crystal	symmetry	theory	remark	formation energy E_f at the RPA level [eV/atom]
Ir1 Sb1 Sn1	No. 216	the RPA on formation and cohesion (on r²SCAN's orbitals)	from white Sn	-0.28
Ca1 Hf2 N4 Zr1	No. 166	the RPA on formation and cohesion (on r²SCAN's orbitals)	from hcp Zr	-1.76